## monoclinic ordered Ga0.5Al0.5N (Pm), -0.75% biaxial strain parallel to (100)
PBEsol results
distance from gallium to the furthest atom in its first coordination sphere: 2.108 angstrom
strain perpendicular to the (100) plane: 0.347 %

## monoclinic AlGa5N6 (Cm), pressure: 7.5 GPa
PBE results
distance from gallium to the furthest atom in its first coordination sphere: 1.962 angstrom
ΔV/V0: -3.858 %

## monoclinic SbGaSe2Te (Cm), uniaxial ε_[001] = +3.6%, ε⊥ = 0
PBE+D3(BJ) results
remark: doubtful
distance from gallium to the furthest atom in its first coordination sphere: 2.872 angstrom

## orthorhombic GaSb3SeTe5 (Imm2), under uniaxial strain of +1% in the [010] direction
PBEsol results
distance from gallium to the furthest atom in its first coordination sphere: 3.095 angstrom
mean strain normal to the load axis: -0.173 %

## monoclinic AlGa2ScO6 (Cm), -1.5% biaxial strain parallel to (100)
PBE results
distance from gallium to the furthest atom in its first coordination sphere: 2.001 angstrom
strain perpendicular to the (100) plane: 1.558 %

## orthorhombic ordered In0.8Ga0.2Sb (Imm2)
r2SCAN results
distance from gallium to the furthest atom in its first coordination sphere: 2.718 angstrom

## orthorhombic GaSbSeTe2 (Imm2), under uniaxial strain of +1% in the [001] direction
PBEsol results
distance from gallium to the furthest atom in its first coordination sphere: 2.998 angstrom
mean strain normal to the load axis: -0.317 %

## Ga3AlO6 (Cm), -1% uniaxial strain along [001]
PBEsol results
distance from gallium to the furthest atom in its first coordination sphere: 2.065 angstrom
mean strain normal to the load axis: 0.331 %

## elemental gallium-I
PBEsol results
distance from gallium to the furthest atom in its first coordination sphere: 2.772 angstrom

## Sc2GaN3 (Immm), at 10 GPa
PBE results
distance from gallium to the furthest atom in its first coordination sphere: 2.219 angstrom
ΔV/V0: -4.520 %

## Ag2Ga2SeS3 (P1), +1.2% biaxial strain in the (001) plane
PBEsol results
distance from gallium to the furthest atom in its first coordination sphere: 2.593 angstrom
strain perpendicular to the (001) plane: -0.915 %

## monoclinic Ga4Hg11P4Cl16 (C2/m), under uniaxial strain of +1% in the [001] direction
LDA results
distance from gallium to the furthest atom in its first coordination sphere: 2.187 angstrom
mean strain normal to the load axis: -0.435 %

## Ga3PAs2 (Cm), -1.2% uniaxial strain along [001]
PBE results
distance from gallium to the furthest atom in its first coordination sphere: 2.492 angstrom
mean strain normal to the load axis: 0.317 %

## monoclinic AlGaO3 (Cm), +2% biaxial strain parallel to (100)
PBEsol results
distance from gallium to the furthest atom in its first coordination sphere: 2.078 angstrom
strain perpendicular to the (100) plane: -2.327 %

## monoclinic ordered In0.5Ga1.5O3 (Cm), pressure: 1.5 GPa
PBEsol results
distance from gallium to the furthest atom in its first coordination sphere: 2.077 angstrom
ΔV/V0: -6.477 %

## monoclinic AlGa5P3As3 (Cm), under uniaxial strain of -2% in the [100] direction
PBEsol results
distance from gallium to the furthest atom in its first coordination sphere: 2.441 angstrom
mean strain normal to the load axis: 0.627 %

## In2Ga2P3As (Pmm2), +1% uniaxial strain along [100]
PBEsol results
distance from gallium to the furthest atom in its first coordination sphere: 2.467 angstrom
mean strain normal to the load axis: -0.253 %

## orthorhombic ordered GaP0.5As0.5 (Pmn2_1), under uniaxial strain of +2.4% in the [010] direction
PBEsol results
distance from gallium to the furthest atom in its first coordination sphere: 2.469 angstrom
mean strain normal to the load axis: -0.563 %

## orthorhombic ordered In0.5Ga0.5P (Pmn2_1)
PBEsol results
distance from gallium to the furthest atom in its first coordination sphere: 2.397 angstrom

## monoclinic ordered In0.75Ga0.25N (Pm), -2% biaxial strain parallel to (001)
PBE results
distance from gallium to the furthest atom in its first coordination sphere: 2.034 angstrom
strain perpendicular to the (001) plane: 1.631 %

## monoclinic GaZn2AgO4 (P2/m), under uniaxial strain of -1.2% in the [001] direction
PBEsol results
distance from gallium to the furthest atom in its first coordination sphere: 2.038 angstrom
mean strain normal to the load axis: 0.549 %

## monoclinic Ga2Ir2Y3Sb2 (C2/m), under uniaxial strain of +1% in the [001] direction
PBEsol results
distance from gallium to the furthest atom in its first coordination sphere: 2.517 angstrom
mean strain normal to the load axis: -0.332 %

## monoclinic ordered In0.75Ga0.25Te0.5Se0.5 (C2), +0.75% biaxial strain parallel to (010)
PBEsol results
distance from gallium to the furthest atom in its first coordination sphere: 2.657 angstrom
strain perpendicular to the (010) plane: -0.554 %

## CrB-type GaNd, +1% biaxial strain parallel to (010)
PBE results
distance from gallium to the furthest atom in its first coordination sphere: 2.644 angstrom
strain perpendicular to the (010) plane: -0.860 %

## Ga3As2Sb (Imm2), +0.75% biaxial strain in the (001) plane
PBEsol results
distance from gallium to the furthest atom in its first coordination sphere: 2.645 angstrom
strain perpendicular to the (001) plane: -0.680 %

## Ga3Nb3N8 (Pm), +1% biaxial strain in the (100) plane
PBE results
distance from gallium to the furthest atom in its first coordination sphere: 2.004 angstrom
strain perpendicular to the (100) plane: -1.006 %

## orthorhombic AlGa5P6 (C222), +1.2% biaxial strain parallel to (001)
r2SCAN results
distance from gallium to the furthest atom in its first coordination sphere: 2.375 angstrom
strain perpendicular to the (001) plane: -1.056 %

## orthorhombic ordered In0.5Ga0.5Se0.25Te0.75 (Pmm2), pressure: 4.5 GPa
PBEsol results
distance from gallium to the furthest atom in its first coordination sphere: 2.914 angstrom
ΔV/V0: -6.843 %

## In2GaAl3P6 (Cm), +2% uniaxial strain along [010]
PBEsol results
distance from gallium to the furthest atom in its first coordination sphere: 2.412 angstrom
mean strain normal to the load axis: -0.538 %

## InGaAl2O6 (Cm), -2% biaxial strain in the (010) plane
PBEsol results
distance from gallium to the furthest atom in its first coordination sphere: 2.098 angstrom
strain perpendicular to the (010) plane: 1.336 %

## GaAl5As6 (Cm), -2% uniaxial strain along [100]
PBE results
distance from gallium to the furthest atom in its first coordination sphere: 2.496 angstrom
mean strain normal to the load axis: 0.521 %